Calculated properties

Q: What does GGA-PBEsol give for ordered Sn$_{0.125}$Ge$_{0.625}$Si$_{0.25}$ [Cmm2, orthorhombic] ((001) in-plane biaxial strain of +4.5%)?
A: The lowest zone-center optical phonon frequency (negative if imaginary) is 67.90 cm^-1.

Task: estimate the MACE-MPA-0 (machine-learned potential) result for ZrCu$_{2}$Sr$_{2}$Se$_{5}$ [C2/m, monoclinic].
Answer: G$_{VRH}$ 23.73 GPa, aggregate Young's modulus Y (VRH) 60.39 GPa, Poisson's ratio (Voigt–Reuss–Hill average) 0.273, polycrystalline longitudinal elastic wave velocity v$_{l}$ 3.720 km s⁻¹, transverse elastic wave velocity in the polycrystal 2.080 km s⁻¹ and Debye temperature derived from elastic moduli 239.4 K